Computed values

Er5Pt3 (P63/mcm), (11-22) surface | r²SCAN | γ_surf: 1.1 J/m2